We ran PBEsol on As incorporated on the S sublattice (next to 1 Hg and 3 Zn) in trigonal Zn3HgCd2S6 [P3m1, No. 156] (1 in every 18 substituted) and found that its substitution energy is 2.1 eV. When Cr substituting for Fe in PdFeCl4 [I-4] (1 in 4) is calculated with HSE06, the substitution energy is 1.6 eV.